Calculated properties

| compound | space group | theory | electron effective mass [m_e] |
|---|---|---|---|
| Sr₂CoMoO₆ | C2/m | r2SCAN+U | 2.50 |
| C₁₈H₆S₃ | P2₁ | r2SCAN+rVV10 | 10.00 |
| LaGaTiO5 | C2/c | DFT-r2SCAN | 1.70 |
| KHTeOF4 | P21 | DFT-r2SCAN | 1.20 |
| RaSr2Y6O12 | P-6 | DFT-r2SCAN | 0.60 |
| Ba3TiS5 | I4/mcm | r2SCAN+rVV10 | 2.20 |
| strontium hexagallate | P6₃mc | DFT-r2SCAN | 0.29 |
| CsZn4SbO7 | P63mc | DFT-r2SCAN | 0.21 |